DFT results

Crystal	Case	Theory	Remark	Core-level O 1s binding energy (from the vacuum level of the adsorbate-free surface, calibrated to one measured line) [eV]	Core-level O 1s binding-energy shift (relative to the substrate's own line) [eV]
OH-terminated amorphous SiO2 (4.1 OH nm⁻²)	surface O atom (bonded to Si, and to C of the adsorbate; 2.2 Å below the adsorbate-free surface's top heavy atom) beside reacted C2H4 (inserted into a surface Si-O bond), coverage 0.69 per nm²	HSE06 ΔSCF on r2SCAN+rVV10 geometries	its lab check passed, but had no case like this; one small patch, and a learned potential made the glass; the surface is metastable, as it has a lower form; other products may be lower	538.09	-0.08